PBE+U run on Ca3CoSi2O8 (space group C2/c) finished: heat of formation = -3.11 eV per atom
DFT-PBEsol run on cobalt monoselenide (CoSe) (space group P6_3/mmc) finished: density of states within about 0.2 eV of the Fermi energy = 0.902 states/eV per atom, mean carrier speed at the Fermi energy = 3.191 10⁵ m/s
DFT (LDA) run on Ga3B2NP4 (space group R3m), +4.5% shear strain between [0001] and [11-20] finished: strain energy Es = 6.139 meV/atom, tangential stress = 2.920 GPa
DFT-PBEsol run on GaAl5N6 (space group P31m) finished: theoretical minimum direct energy gap = 3.716 eV
DFT-PBEsol run on CsLaTi2S6 (space group P-6m2), at 3 GPa finished: volume = 20.2 Å3/atom
DFT-PBEsol run on ZnCuO2 (space group R-3m) finished: magnetization M = 0.25 μ_B/atom
HSE06+D3(BJ) run on WZ gallium(III) arsenide finished: theoretical energy gap = 1.41 eV [measured: GaAs (zincblende, F-43m): band gap = 1.43 eV]
PBEsol+SOC run on NbMoSe4 (space group P-6m2), +1.6% biaxial strain parallel to (0001) finished: density of states within about 0.2 eV of the Fermi energy = 0.471 states/eV per atom
rigid-ion Morse (force field) run on TiO2(B) (space group C2/m) (remark: doubtful: it relaxed to a cell whose proportions differ from the given one's by over 8%) finished: bulk modulus K = 120 GPa [measured: TiO2 (rutile, P42/mnm): bulk modulus = 203 GPa (isothermal, pressure derivative assumed 4, static compression)]
DFT-PBEsol run on Ag5Zr (space group F-43m) finished: volume = 17.9 Å3/atom
PET-OMat-S (machine-learned potential) run on cubic perovskite MoBaO3 (space group Pm-3m) finished: GH = 57.58 GPa, aggregate Young's modulus Y (VRH) = 153.1 GPa, elastic constant C11 = 205.7 GPa, elastic constant C12 = 121.6 GPa, elastic constant C44 = 71.09 GPa, Poisson's ratio (Voigt–Reuss–Hill average) = 0.330 [measured: shear modulus = 94 GPa (cubic perovskite)]
DFT-r2SCAN run on Lu2Y2La2O9 (space group P3m1), [0001] axis strained uniaxially by +1.2% finished: a = 3.715 Å, cell parameter along the c axis = 17.93 Å, crystal density = 7.360 g/cm3, mean distance to the closest neighbouring atom = 2.302 Å, shortest center-to-vertex distance in the La coordination polyhedron = 2.271 Å, distance from lanthanum to the furthest atom in its first coordination sphere = 2.710 Å